Calculated properties

[LDA against the same structure] potassium aurate(III) (KAuO₂) [Immm], compare: structure: energy in LDA above the lower structure in its try's report = 22 meV per atom
[LDA against the same structure] chromium orthoborate (CrBO₃) [Pnma], compare: structure: energy in LDA above the lower structure in its try's report = 53 meV per atom
[LDA against the same structure] CsCdAs [P6₃/mmc], compare: structure: energy in LDA above the lower structure in its try's report = 51 meV per atom
[LDA against the same structure] LuAuGe [F-43m], compare: structure: energy in LDA above the lower structure in its try's report = 68 meV per atom